{"formula": "cubic ceric oxide", "case": "K at an interstitial site (K_i)", "xc": "DFT (r2SCAN)", "Bader charge of the K atom (defect charge +1) [e]": 0.73}
{"formula": "ordered Hf0.5Zr0.5O2", "sg": "Cmmm", "case": "K-for-Zr substitution (K_Zr)", "xc": "DFT (r2SCAN)", "remark": "this charge state isn't settled", "Bader charge of the K atom (defect charge +1) [e]": 0.82, "Bader charge of the K atom (defect charge -3) [e]": 0.80}
{"formula": "alpha-diantimony tritelluride", "case": "K at an interstitial site (K_i)", "xc": "r2SCAN+rVV10", "Bader charge of the K atom (defect charge +1) [e]": 0.71}
{"formula": "Al7BN8", "sg": "Cm", "case": "K-for-Al substitution (K_Al), chemically ordered alloy, 4b site, 4 N neighbors, mean bond length 1.90 Å", "xc": "DFT (r2SCAN)", "remark": "this charge state isn't settled", "Bader charge of the K atom (defect charge +4) [e]": 0.76, "Bader charge of the K atom (defect charge +3) [e]": 0.75, "Bader charge of the K atom (defect charge -2) [e]": 0.69}